Computed values

rhombohedral SiCl₃ [R3̄], under an applied pressure of 2 GPa | HSE06+D3 | volumetric change: -18.14 %
tetragonal Sc₂InN₃ [I4/mmm], under an applied pressure of 20 GPa | DFT (r2SCAN) | volumetric change: -7.966 %